With r2SCAN, we obtain for arsenic on the ruthenium sublattice at the γ$_{us}$ configuration for (10$\bar{1}$0) slip by 1/3[$\bar{1}$2$\bar{1}$0] in Ru (space group P6$_3$/mmc, No. 194) (remark: not checked against measurements) a segregation energy at the site closest to the fault plane (negative = bound) of -0.667 eV and a minimum segregation energy among sites near the fault, negative if attractive of -0.856 eV.